Within r2SCAN, a Zn atom (bonded to 4 O at 1.88 to 2.12 Å) in amorphous In-Ga-Zn oxide (In:Ga:Zn = 3:2:1) (defect-free, quenched sample 6) (remark: such values missed their lab check; a learned potential made the glass) is found to have a ⁶⁷Zn NQCC (C_Q) of 29.8 MHz and a quadrupolar asymmetry of 0.82. Within r2SCAN, near-interfacial O_i defect in an a-HfO$_2$/a-InGa$_3$Zn$_2$O$_8$ stack (2.5 Å into the amorphous HfO2 from interface 1, bonded to 2 Hf + 1 O at charge +2, bonded to 3 Hf + 1 Zn at charge -2) (remark: one site in one model; the defect moves or rebonds away from this site; its depth differs with its charge; the same calculation in HSE06 missed its lab check) is found to have a U_eff (q = +1) of 0.01 eV. the elementary step CHCHCHCHCH* → CHCHCH* + C$_2$H$_2$* on CoSi$_2$(110) with mixed Co/Si termination was studied in rev-vdW-DF2, where its d(C–C) at the saddle point for the bond being cleaved equals 1.91 Å, its ν$_{imag}$ of the transition state (magnitude, slab frozen) equals 289 cm-1, its Q$_{ads}$^TS (Bader, net) equals -2.54 e and its ZPE correction to the forward barrier equals -0.09 eV. B on C's site next to Ge on C's site in C (Fd-3m) (charge 0, spin 1/2, about C3v symmetry, nucleus: C with 4 C at 1.53 to 1.55 Å, 2.29 Å from the atom with the most spin, mean of 3 alike) was studied in HSE06, where its principal ¹³C hyperfine coupling constant of smallest magnitude equals 19.4 MHz, its principal ¹³C hyperfine coupling constant of intermediate magnitude equals 19.6 MHz, its largest-magnitude principal component of the carbon-13 HFC tensor equals 36.7 MHz and its part of the ¹³C hyperfine constant a$_{iso}$ due to core-electron spin polarization equals -5.56 MHz. A Cu$_{\mathrm{Y}}$ center in cubic Y$_2$O$_3$ (charge 0, spin 1, on the Y site with 6 O at a mean 2.28 Å, about S6 symmetry, nucleus: Cu with 6 O at 2.13 Å, part of the defect and with the most spin) was studied in HSE06 (remark: transition-metal guests' couplings missed their lab check; much of the isotropic part may be the PAW potential's error; the orbital term is left out, and may be large), where its principal value of A(⁶³Cu) closest to zero equals -287 MHz, its principal value of A(⁶³Cu) with the second-largest magnitude equals -287 MHz, its ⁶³Cu principal hyperfine coupling constant (largest in magnitude) equals -357 MHz and its core-shell contribution to the ⁶³Cu isotropic HFCC equals -156 MHz. Within LDA on r2SCAN+rVV10 geometries, a shorted capacitor of wurtzite Zn0.67Mg0.33O (0001) between Zr-ended ZrB2(0001) electrodes (8 cation planes thick, ordered alloy with zigzag chains of the rarer cation, AlB2-type ZrB2 strained to fit the film, single domain) (remark: the same calculation in r2SCAN+rVV10 missed its lab check; an interface reacted; sensitive to the k-mesh; carriers spilled into the film in r2SCAN+rVV10, so barriers and fields reflect a pinned band edge, not the interface; includes any change in the interface's bonding) is found to have an n-type Schottky barrier for P away from the electrode relative to P toward it of -0.71 eV. The band of the rock of CH3 bonded to C (mixed with the N-C stretch of CH2 bonded to C and N; C-C stretch of CH3 bonded to C; the lower in wavenumber of 2 such; one mode per cell) at the reacting site before the step O-H* + (O)2Hf(NEtMe)2* → (O)3Hf(NEtMe)* + HNEtMe (earlier: Hf(NEtMe)4 binds at O-H and loses NEtMe as HNEtMe, then the grafted group loses NEtMe as HNEtMe to another O-H) on OH-terminated amorphous SiO$_2$ (4.1 OH nm⁻²) (1.5 nm² cell) was studied in rev-vdW-DF2 (remark: not checked against measurements; one small patch, and a learned potential made the glass), where its infrared intensity per cell for polarization perpendicular to the surface equals 17 km/mol. A H$_{\mathrm{i}}$ center in luzonite-type Ga$_3$AlAs$_4$ (an ordered alloy, with the pure elements as reservoirs) was studied in rev-vdW-DF2 with HSE06 band edges (remark: a lower state may be missing; not checked against measurements), where its formation energy with the Fermi level at midgap equals 1.39 eV and its stable charge state q at midgap E$_F$ equals -1 e.